PET-OMat-S (machine-learned potential) run on ScBiO4 [C2/c] finished: B0 = 108 GPa
PET-OMAD-S (machine-learned potential) run on LaTiSi3 [P63/mmc] finished: B0 = 104 GPa